Simulation summary

1. AgCd2RhMg4 (R-3m): GGA-PBEsol heat of formation -0.2 eV/atom
2. Na3Ba3Sb2Bi (P-62m): optB88-vdW heat of formation -1.0 eV/atom
3. HgLi2SiSSe3 (Cm), Cm-type order, 50% pairs of dissimilar atoms: PET-OMat-S (machine-learned potential) heat of formation -0.8 eV/atom
4. In5N2Sb3 (Imm2): DFT-LDA heat of formation 0.0 eV/atom
5. Al4Co5Ta (P4/mmm): OFR2 (remark: doubtful: it includes the strain energy of another functional's geometry) heat of formation -0.5 eV/atom
6. SnHf3 (Pm-3n): PET-MAD-S 1.6 (machine-learned potential) heat of formation -0.3 eV/atom
7. PtCo5NbTi (Pmm2): MS1 (remark: doubtful: it includes the strain energy of another functional's geometry) heat of formation -0.4 eV/atom
8. Zr3CN2 (P63/mmc): r²SCAN heat of formation -1.6 eV/atom
9. Al3AuO6 (P-1): RPA@r²SCAN (remark: doubtful: it includes the strain energy of another functional's geometry) heat of formation -2.4 eV/atom
10. NpB2Ge (R-3m): PET-OMat-S (machine-learned potential) heat of formation 0.3 eV/atom
11. Mo5MgTe8 (F-43m): r²SCAN+SOC heat of formation 0.1 eV/atom
12. Au5AlP (P4/mmm): GGA-PBEsol heat of formation 0.0 eV/atom
13. Nb4S6TeSe (Pm): PET-MAD-S 1.6 (machine-learned potential) (remark: doubtful: it includes the strain energy of another functional's geometry) heat of formation -1.1 eV/atom
14. RhLuNaSb (P-42m): r²SCAN heat of formation -0.5 eV/atom
15. HgRbCO3F (P-6m2): SevenNet-0 (machine-learned potential) heat of formation -1.5 eV/atom
16. AgWSr2O6 (C2/m): r²SCAN heat of formation -2.4 eV/atom
17. Ca2CdO3 (Immm): r²SCAN+D3(BJ) heat of formation -2.6 eV/atom
18. ZrHf3Se7Te (P3m1): r²SCAN+rVV10 heat of formation -1.5 eV/atom
19. Au5AgPd2Hf4 (I4mm), I4mm-type order, 10% pairs of dissimilar atoms: r²SCAN heat of formation -0.7 eV/atom
20. IrHf2Si2 (C2/m): TM (remark: doubtful: it includes the strain energy of another functional's geometry) heat of formation -1.0 eV/atom
21. SnVS3Se (P3m1): rVV10 heat of formation -0.4 eV/atom
22. BeCu2GeSe4 (Ama2): r²SCAN-L (remark: doubtful: it includes the strain energy of another functional's geometry) heat of formation -0.3 eV/atom
23. TlVS2O8 (C2/m): GGA-PBEsol heat of formation -1.6 eV/atom
24. NiMo3W2 (Pmmm): r²SCAN-L (remark: doubtful: it includes the strain energy of another functional's geometry) heat of formation 0.3 eV/atom